r2SCAN gives Li_i–N_O in baddeleyite-type HfO2 (net charge 0, at the O lattice position having 4 Hf atoms 2.14 to 2.25 Å away) a Hf Bader charge (one atom, 3.2 Å from the defect center) of 2.61 e, an O Bader charge (one atom, 3.3 Å from the defect center) of -1.35 e, a Hf Bader charge (one atom, 3.5 Å from the defect center) of 2.62 e, a Bader charge of one O atom 3.5 Å from the defect center (lower value of the 2 types at that distance) of -1.35 e, a Bader charge of one O atom 3.5 Å from the defect center (higher value of the 2 types at that distance) of -1.29 e and an O Bader charge averaged over 2 atoms located 5.3 Å from the center of the defect of -1.35 e.